When tetragonal Zn4CuAg (No. 123) is calculated with r2SCAN+D3(BJ), the density of states within about 0.2 eV of the Fermi energy is 0.315 states/eV per atom. When tetragonal CoSn2 (cobalt distannide) (No. 140) (uniaxial strain ε = +1.2% along [100]) is calculated with PBEsol, the density of states within about 0.2 eV of the Fermi energy is 0.481 states/eV per atom, the energy difference ΔE with respect to the unstrained lattice is 1.511 meV atom⁻¹ and the uniaxial stress (+ tensile, − compressive) is 2.330 GPa. We ran revTPSS on MgScRuCu (F-43m) and found that its density of states within about 0.2 eV of the Fermi energy is 0.317 states/eV per atom and its average Fermi velocity is 4.137 10⁵ m/s. When tetragonal ordered AgGe0.5Sn0.5 (No. 123) is calculated with HSE06, the density of states within about 0.2 eV of the Fermi energy is 0.302 states/eV per atom. When cubic WGe (No. 198) (uniaxial strain ε = -4.5% along [111]) is calculated with PBEsol, the density of states within about 0.2 eV of the Fermi energy is 0.615 states/eV per atom, the energy difference ΔE with respect to the unstrained lattice is 33.12 meV atom⁻¹ and the uniaxial stress (+ tensile, − compressive) is -15.35 GPa. When monoclinic CdNbI4 (No. 12) is calculated with LDA, the density of states within about 0.2 eV of the Fermi energy is 0.682 states/eV per atom. When hexagonal AlAuTi (No. 187) is calculated with rSCAN, the density of states within about 0.2 eV of the Fermi energy is 0.722 states/eV per atom, the average Fermi velocity is 3.326 10⁵ m/s and the ΔE relative to F-43m is 4.76 meV atom⁻¹. We ran r²SCAN on CaScCu2Si2 (P-3m1) (on the lattice of CaScCu2Ge2) and found that its density of states within about 0.2 eV of the Fermi energy is 0.376 states/eV per atom. When Mg2LaAg (F-43m) is calculated with r²SCAN, the density of states within about 0.2 eV of the Fermi energy is 0.519 states/eV per atom, the average Fermi velocity is 3.584 10⁵ m/s and the directionally averaged resistivity–mean free path product is 35.55 10⁻¹⁶ Ω m². When tetragonal Co4FeGe3 (No. 123) is calculated with PBEsol+SOC, the density of states within about 0.2 eV of the Fermi energy is 0.906 states/eV per atom, the maximum local spin moment is 2.776 μ_B and the magnitude of the largest atomic orbital magnetic moment is 0.047 μ_B. We ran LDA on hexagonal GaNi3La2 (No. 187) and found that its density of states within about 0.2 eV of the Fermi energy is 0.847 states/eV per atom. We ran LDA on tetragonal GaAg2Sc (No. 123) (lattice fixed to that of ScPd2Ga) and found that its density of states within about 0.2 eV of the Fermi energy is 0.443 states/eV per atom and its average Fermi velocity is 5.398 10⁵ m/s.